DFT results

## gas-phase reaction SnCl3(NH2) → SnCl3 + NH2
a collision-limit estimate on r2SCAN-D4//PBE0-D3(BJ) results
remark: not checked against measurements
upper-limit estimate of log10(k$_∞$ / s⁻¹) at T = 200 °C: -12.4
upper-limit estimate of log10(k$_∞$ / s⁻¹) at T = 300 °C: -7.1
upper-limit estimate of log10(k$_∞$ / s⁻¹) at T = 400 °C: -3.4